Calculated properties

Ti2NbSe6 (C2/m); r2SCAN+rVV10; wavelength at the reflectance minimum 490 nm; reflectance at the local minimum of the reflection spectrum 21 %
Zr5Sb4 (P6_3/mcm); r²SCAN; wavelength at the reflectance minimum 430 nm; reflectance at the local minimum of the reflection spectrum 41 %
Ca2Rh3GaSi4 (P-4m2); r²SCAN; wavelength at the reflectance minimum 460 nm; reflectance at the local minimum of the reflection spectrum 40 %
Y6MgTe8 (Fm-3m); r2SCAN+rVV10; wavelength at the reflectance minimum 620 nm; reflectance at the local minimum of the reflection spectrum 9 %
Ni2AsS2 (P6_3/mmc); r2SCAN+rVV10; wavelength at the reflectance minimum 570 nm; reflectance at the local minimum of the reflection spectrum 48 %
LaRh5SnP2 (P4/mmm); r²SCAN; wavelength at the reflectance minimum 620 nm; reflectance at the local minimum of the reflection spectrum 48 %
Y3RuIr2In2Sn (Amm2); r²SCAN; wavelength at the reflectance minimum 540 nm; reflectance at the local minimum of the reflection spectrum 44 %
LaRuSi (P4/nmm); r²SCAN; wavelength at the reflectance minimum 740 nm; reflectance at the local minimum of the reflection spectrum 42 %
YZr2Cu (P4mm); r²SCAN; wavelength at the reflectance minimum 520 nm; reflectance at the local minimum of the reflection spectrum 48 %
Co3AuSi6 (R-3m); r²SCAN; wavelength at the reflectance minimum 420 nm; reflectance at the local minimum of the reflection spectrum 37 %
La6Zn5Al (Cmmm); r²SCAN; wavelength at the reflectance minimum 620 nm; reflectance at the local minimum of the reflection spectrum 59 %
AgGaAl (P3m1); r²SCAN; wavelength at the reflectance minimum 520 nm; reflectance at the local minimum of the reflection spectrum 76 %
SrMgGe (P4/nmm); r²SCAN; wavelength at the reflectance minimum 390 nm; reflectance at the local minimum of the reflection spectrum 45 %
Sc2ZrPt3 (Cmmm); r²SCAN; wavelength at the reflectance minimum 440 nm; reflectance at the local minimum of the reflection spectrum 16 %
Y4BiSe3 (Cmmm); r2SCAN+rVV10; wavelength at the reflectance minimum 510 nm; reflectance at the local minimum of the reflection spectrum 22 %
In5Ga2Bi5 (C2/m); r2SCAN+rVV10; wavelength at the reflectance minimum 440 nm; reflectance at the local minimum of the reflection spectrum 69 %
La2Co4GaAl (P-3m1); r²SCAN; wavelength at the reflectance minimum 440 nm; reflectance at the local minimum of the reflection spectrum 44 %
Ca2PtAu (P21/m); r²SCAN; wavelength at the reflectance minimum 470 nm; reflectance at the local minimum of the reflection spectrum 41 %
Zr2Ru5GeSi2 (P4/mbm); r²SCAN; wavelength at the reflectance minimum 540 nm; reflectance at the local minimum of the reflection spectrum 46 %
V4Mo5Cr (P4/mmm); r²SCAN; wavelength at the reflectance minimum 440 nm; reflectance at the local minimum of the reflection spectrum 56 %
Y3Pt2AuZn3 (P-62m); r²SCAN; wavelength at the reflectance minimum 610 nm; reflectance at the local minimum of the reflection spectrum 43 %
MgFe6Ge6 (P6/mmm); r²SCAN; wavelength at the reflectance minimum 480 nm; reflectance at the local minimum of the reflection spectrum 47 %
Ti2NiZn (P4mm); r²SCAN; wavelength at the reflectance minimum 440 nm; reflectance at the local minimum of the reflection spectrum 50 %
PdInSn (F-43m); r²SCAN; wavelength at the reflectance minimum 680 nm; reflectance at the local minimum of the reflection spectrum 51 %
Ba2Rh2In (C2/c); r²SCAN; wavelength at the reflectance minimum 560 nm; reflectance at the local minimum of the reflection spectrum 49 %
BaAuZn (P-6m2); r²SCAN; wavelength at the reflectance minimum 660 nm; reflectance at the local minimum of the reflection spectrum 55 %
YMg4Pt2 (P4_2/mnm); r²SCAN; wavelength at the reflectance minimum 390 nm; reflectance at the local minimum of the reflection spectrum 45 %
Ru5Ir3 (Pmm2); r²SCAN; wavelength at the reflectance minimum 690 nm; reflectance at the local minimum of the reflection spectrum 65 %
Y2Al (Pnma); r²SCAN; wavelength at the reflectance minimum 470 nm; reflectance at the local minimum of the reflection spectrum 46 %
NbNiAu (P-6m2); r²SCAN; wavelength at the reflectance minimum 710 nm; reflectance at the local minimum of the reflection spectrum 53 %
BaMg2RhZn (P4/mmm); r²SCAN; wavelength at the reflectance minimum 470 nm; reflectance at the local minimum of the reflection spectrum 37 %
La5YAl6 (Immm); r²SCAN; wavelength at the reflectance minimum 570 nm; reflectance at the local minimum of the reflection spectrum 57 %